r²SCAN gives LaInAlGe2 (space group P3m1) (on the lattice of SrInAlGe2) (remark: doubtful) an ab-plane unscreened plasma frequency of 4.452 eV.
r²SCAN predicts that the palladium ruthenium germanide PdRuGe (space group P6_3/mmc, hexagonal) (remark: doubtful) has an ab-plane unscreened plasma frequency of 3.976 eV.
PBEsol predicts that intermetallic CaTiCu2 (space group P4/mmm, tetragonal) has an ab-plane unscreened plasma frequency of 4.386 eV, a bare c-axis plasma frequency ωp,c of 2.224 eV, a direction-averaged ρλ of 11.31 10⁻¹⁶ Ω m², an in-plane ρλ product of 8.457 10⁻¹⁶ Ω m², a c-axis resistivity–mean free path product of 34.66 10⁻¹⁶ Ω m² and a νH of 0.307.
PBEsol gives the lanthanum scandium selenide LaScSe2 (space group R3m, rhombohedral) (with the lattice vectors of YScSe2) (remark: doubtful) an ab-plane unscreened plasma frequency of 2.899 eV and a bare c-axis plasma frequency ωp,c of 2.110 eV.
r²SCAN predicts that MoNi4 (space group I4/m) (remark: doubtful) has an ab-plane unscreened plasma frequency of 2.935 eV.
PBEsol predicts that intermetallic TiIrAg2 (space group P4/mmm, tetragonal) has an ab-plane unscreened plasma frequency of 4.311 eV, a bare c-axis plasma frequency ωp,c of 2.741 eV, a direction-averaged ρλ of 12.44 10⁻¹⁶ Ω m², an in-plane ρλ product of 10.12 10⁻¹⁶ Ω m², a c-axis resistivity–mean free path product of 23.03 10⁻¹⁶ Ω m² and a νH of 0.390.
r²SCAN gives HfAgSi (space group P-6m2) (remark: doubtful) an ab-plane unscreened plasma frequency of 2.641 eV.
r²SCAN predicts that the scandium lanthanum aluminum silicide ScLaAl2Si2 (space group P-3m1, trigonal) (remark: doubtful) has an ab-plane unscreened plasma frequency of 3.151 eV.
r²SCAN gives the titanium niobium phosphide TiNbP2 (space group P-3m1, trigonal) (remark: doubtful) an ab-plane unscreened plasma frequency of 3.865 eV.
PBEsol gives the tantalum nickel silicide TaNiSi4 (space group R-3m, rhombohedral) (remark: doubtful) an ab-plane unscreened plasma frequency of 4.543 eV, a bare c-axis plasma frequency ωp,c of 5.402 eV and a c-axis resistivity–mean free path product of 10.37 10⁻¹⁶ Ω m².